Computed values

With MS0, we obtain for a neutral Ti vacancy in Ti2RuB2 (P4/mbm) (30-atom cell) an electronic DOS in a window of about ±0.4 eV centered on the Fermi energy of 0.301 states/eV per atom.

Calculations on BaSr2Nb2O8 (R3m) with DFT-r2SCAN yield a harmonic mean of the directional hole effective masses of 2.579 m0.